DFT results

Compound & System & Method & Remark & Excess energy over the mean of the next higher and next lower charge states (positive means never the ground state) [eV] \\
\hline
amorphous In-Ga-Zn-O (In:Ga:Zn = 1:1:4) & O vacancy (charge +1; the missing O was bonded to 4 Zn; nearest metals Zn at 2.0 Å, Zn at 2.1 Å, Zn at 2.2 Å, Zn at 3.2 Å and Zn at 3.3 Å) & HSE06 hybrid DFT & not checked against measurements; a learned potential made the glass & 1.11 \\
amorphous In-Ga-Zn-O (In:Ga:Zn = 1:2:1) & O vacancy (charge +1; the missing O was bonded to 2 In, 1 Ga and 1 Zn; nearest metals Zn at 2.1 Å, In at 2.2 Å, In at 2.3 Å, Ga at 2.5 Å and In at 3.3 Å) & HSE06 hybrid DFT & not checked against measurements; a learned potential made the glass & 0.11 \\